First-principles data

Q: What does r2SCAN, against HSE06's band edges give for the V_{Tl} defect in TlAsSe2 [P1]?
A: The acceptor ionization energy is 0.46 eV and the ionization energy of the deepest defect level, measured from the nearer band edge is 0.46 eV.

Q: What does r2SCAN, against HSE06's band edges give for N on O's site in Pt2O3Cl2 [I41]?
A: The acceptor ionization energy is 1.06 eV and the ionization energy of the deepest defect level, measured from the nearer band edge is 1.06 eV.

Q: What does r2SCAN, against HSE06's band edges give for the Si_{V} defect in Al2RhV3O12 [C2/m]?
A: The acceptor ionization energy is 0.73 eV and the ionization energy of the deepest defect level, measured from the nearer band edge is 0.73 eV.

Q: What does r2SCAN, against HSE06's band edges give for Sc on Si's site in 4H-SiC [P63mc]?
A: The acceptor ionization energy is 0.66 eV and the ionization energy of the deepest defect level, measured from the nearer band edge is 0.66 eV.

Q: What does r2SCAN, against HSE06's band edges give for the Sc_{Si} defect in AlSi38BC38N2 [Pm]?
A: The acceptor ionization energy is 0.60 eV and the ionization energy of the deepest defect level, measured from the nearer band edge is 0.60 eV.

Q: What does r2SCAN, against HSE06's band edges give for the P_{S} defect in ZnBeS2 [Pmc21]?
A: The acceptor ionization energy is 1.12 eV and the ionization energy of the deepest defect level, measured from the nearer band edge is 1.12 eV.

Task: estimate the a hydrogen-like model (on r2SCAN+rVV10's band mass) result for Na on Ca's site in Ca2BiI [R-3m] (remark: a hydrogen-like estimate).
Answer: acceptor ionization energy 0.06 eV and ionization energy of the deepest defect level, measured from the nearer band edge 0.06 eV

Q: What does r2SCAN+rVV10, against HSE06's band edges give for Se on Br's site in orthorhombic CsPbBr3 [Pnma]?
A: The acceptor ionization energy is 0.84 eV and the ionization energy of the deepest defect level, measured from the nearer band edge is 0.84 eV.

Q: What does a hydrogen-like model (on r2SCAN's band mass) give for Be on Al's site in Al5As4P [Cmc21]?
A: The acceptor ionization energy is 0.09 eV and the ionization energy of the deepest defect level, measured from the nearer band edge is 0.09 eV.

Q: What does r2SCAN, against HSE06's band edges give for the Nb_{W} defect in silver bismuth tungstate (AgBiW2O8) [I-4]?
A: The acceptor ionization energy is 0.79 eV and the ionization energy of the deepest defect level, measured from the nearer band edge is 0.79 eV.

Task: estimate the a hydrogen-like model (on r2SCAN's band mass) result for the Sr_{La} defect in lanthanum oxytelluride (La2O2Te) [I4/mmm].
Answer: acceptor ionization energy 0.02 eV and ionization energy of the deepest defect level, measured from the nearer band edge 0.02 eV

Task: estimate the r2SCAN+rVV10, against HSE06's band edges result for the H_{i} defect in SrThI6 [P-31c].
Answer: acceptor ionization energy 2.05 eV and ionization energy of the deepest defect level, measured from the nearer band edge 2.02 eV

Task: estimate the a hydrogen-like model (on r2SCAN's band mass) result for the Sc_{Zr} defect in bixbyite-type Zr2ON2 [Ibca] (remark: a hydrogen-like estimate).
Answer: acceptor ionization energy 0.01 eV and ionization energy of the deepest defect level, measured from the nearer band edge 0.01 eV